polar orthorhombic (Pca21) ZrO2 with Tb on 6.25% of the cation sites and compensating vacancies on 1.56% of the O sites, stress-free, one quasi-random Zr30Tb2O63 cell, uniform polarization reversal through the tetragonal structure by r2SCAN (remark: the same calculation in r2SCAN+rVV10 missed its lab check; real films switch at far lower fields) -> intrinsic switching field from the maximum slope of the energy path, forward 5.8 MV/cm, intrinsic Ec from the steepest slope of the path (backward) 4.7 MV/cm
Ti-doped polar orthorhombic Hf0.5Zr0.5O2 (Pca2₁) with Ti on 12.5% of cation sites, Hf14Zr14Ti4O64 SQS (one configuration), (001) film strained biaxially by +2%, collective polarization reversal, anions crossing the cation planes, Pbcm-mediated by PBEsol (remark: the same calculation in r2SCAN+rVV10 missed its lab check; real films switch at far lower fields) -> intrinsic switching field from the maximum slope of the energy path, forward 14.3 MV/cm, intrinsic Ec from the steepest slope of the path (backward) 14.2 MV/cm